Calculated properties

Crystal	System	Functional	Remark	Formation energy from the elements [eV per atom]
InS	sheet	r²SCAN+D3(BJ)	doubtful: it includes the strain energy of another functional's geometry	-0.71